First-principles data

Q: What does hybrid DFT (HSE06) give for monoclinic Sr3Al2As3P (#5) (under uniaxial strain of +1.2% in the [100] direction)?
A: The calculated band gap is 1.84 eV.

Q: What does DFT-LDA give for monoclinic ordered Cs0.5K0.5CdAs0.25P0.75 (#8)?
A: The calculated band gap is 0.00 eV.